{"compound": "OH-terminated m-HfO₂(1̄11) (terminal OH: 2.3 nm⁻², bridging OH: 2.3 nm⁻²)", "system": "Hf atom (in C2H6HfN; bonded to N, and to 4 O of the surface) of the adsorbed product of the step O-H* + (O)2Hf(NMe2)2* → (O)3Hf(NMe2)* + HNMe2 (earlier: Hf(NMe2)4 binds at O-H and loses NMe2 as HNMe2, then the grafted group loses NMe2 as HNMe2 to another O-H), coverage 0.76 per nm²", "method": "HSE06 ΔSCF on r2SCAN+rVV10 geometries", "remark": "not checked against measurements; the product may have lower forms; less sure for a transition metal in a compound", "ΔEb(Hf 4f7/2) with respect to Hf with 4 N nearest neighbors in gaseous Hf[N(CH3)2]4 [eV]": 0.01}